Calculated properties

| formula | symmetry | method | remark | magnetic moment per atom [μB/atom] |
|---|---|---|---|---|
| BaCaAu4 | P6/mmm | r2SCAN | - | 0.00 |
| Nd2O3 | No. 164 | r2SCAN | 4f moments left out | 0.00 |
| TeO2 | Pca21 | r2SCAN+D4 | - | 0.00 |
| Sr4HgSi | No. 26 | r2SCAN | the magnetic order is undecided | 0.04 |
| Sc2O | No. 136 | r2SCAN | - | 0.00 |
| AlTi4N5 | No. 166 | LDA | - | 0.00 |
| Li16O7 | Fm-3m | r2SCAN | - | 0.00 |
| Ca2Nb2O7 | No. 33 | r2SCAN | - | 0.00 |
| AlGeAs | No. 44 | r2SCAN+rVV10 | - | 0.00 |
| Mg7Sn2Sb2 | No. 166 | r2SCAN+rVV10 | - | 0.00 |
| ScPt6In | No. 225 | r2SCAN | - | 0.00 |
| NaCaTi3NbV2Co6Sb8 | Pm | r2SCAN | - | 0.00 |